Calculated properties

At the r2SCAN level, an In atom (neighbours O at 2.07, 2.10, 2.11, 2.12 and 2.24 Å; nearest metal Ga at 2.84 Å; 5.09 Å from the defect) at an O vacancy (charge +1; the missing O was bonded to 1 In and 2 Ga; nearest metals In at 1.8 Å, Ga at 1.8 Å, Ga at 2.8 Å, Ga at 3.2 Å and Zn at 3.6 Å) in InGaZnO4 (amorphous, low density, 4.75 g/cm³) (remark: not checked against measurements; a learned potential made the glass; this method's Ga and In couplings were 30 to 70% too small in two measured radicals; the isotropic part lacks core polarization; this form is never the stable one in HSE06) shows a ¹¹⁵In isotropic hyperfine coupling constant of 225 MHz, a principal ¹¹⁵In hyperfine coupling constant of least magnitude of 219 MHz, a second-strongest principal hyperfine coupling to the indium-115 nucleus of 219 MHz and a principal value of A(¹¹⁵In) with the largest magnitude of 237 MHz. According to r2SCAN, an In atom (neighbours O at 2.05, 2.11, 2.17, 2.21 and 2.25 Å; nearest metal Zn at 3.09 Å; 4.68 Å from the defect) at an O vacancy (charge +1; the missing O was bonded to 2 In, 1 Ga and 1 Zn; nearest metals In at 1.7 Å, In at 1.9 Å, Ga at 2.2 Å, Zn at 3.0 Å and Ga at 3.4 Å) in amorphous InGaZnO_x (In/Ga/Zn molar ratio 3/1/2) (remark: not checked against measurements; a learned potential made the glass; it may ionize in a larger cell; this method's Ga and In couplings were 30 to 70% too small in two measured radicals; the isotropic part lacks core polarization; this form is never the stable one in HSE06) has a ¹¹⁵In isotropic hyperfine coupling constant of 67.2 MHz, a principal ¹¹⁵In hyperfine coupling constant of least magnitude of 66.2 MHz, a second-strongest principal hyperfine coupling to the indium-115 nucleus of 66.5 MHz and a principal value of A(¹¹⁵In) with the largest magnitude of 68.8 MHz. According to LAK on r2SCAN geometries, an In atom (neighbours O at 2.07, 2.16, 2.19, 2.27 and 2.32 Å; nearest metal Zn at 2.94 Å; 1.99 Å from the defect) at an O vacancy (charge +1; the missing O was bonded to 4 In; nearest metals In at 2.0 Å, In at 2.0 Å, In at 2.3 Å, In at 3.6 Å and In at 3.7 Å) in amorphous InGaZnO_x (In/Ga/Zn molar ratio 5/1/3) (remark: not checked against measurements; a learned potential made the glass; it may ionize in a larger cell; the isotropic part lacks core polarization; this form is never the stable one in HSE06) has a ¹¹⁵In isotropic hyperfine coupling constant of 1116 MHz, a principal ¹¹⁵In hyperfine coupling constant of least magnitude of 1075 MHz, a second-strongest principal hyperfine coupling to the indium-115 nucleus of 1078 MHz and a principal value of A(¹¹⁵In) with the largest magnitude of 1194 MHz.